First-principles data

Calculations on a neutral Si-on-C antisite (next to 1 Si and 3 W) in WSiC2 [P3m1] (32-atom cell) with GGA-PBE yield a density of states within about 0.4 eV of the Fermi energy of 0.278 states/eV per atom.
With DFT-LDA, we obtain for a (0001) thin film of elemental silver (Ag) (about 7 Å thick, with indium in place of the outermost silver) (remark: doubtful) a density of states within about 0.2 eV of the Fermi energy of 0.305 states/eV per atom.
Calculations on Sr2ZrTiO6 [Fm-3m] with r²SCAN yield an E_form of -3.50 eV per atom.
Calculations on a neutral Te-on-Se antisite (site 1 of 2) in WMo3Se2Te6 [P3m1] (36-atom cell, from the pure elements) with GGA-PBE (remark: doubtful: it includes the strain energy of another functional's geometry) yield a formation energy of 0.58 eV.
Calculations on tetragonal VNbO4 [No. 109] with r²SCAN yield a unit cell dimension a of 6.625 Å and a lattice parameter c of 6.021 Å.
Calculations on monoclinic GaBAl4N6 [No. 8] with GGA-PBE yield a computed band gap E_g of 3.72 eV.
With GGA-PBEsol, we obtain for orthorhombic ordered Zr0.2Ti0.8N [No. 71] a V/N of 9.9 Å³/atom.
Calculations on orthorhombic ordered PdGe0.5Si0.5 [No. 31] with GGA-PBEsol yield a V/N of 15.2 Å³/atom.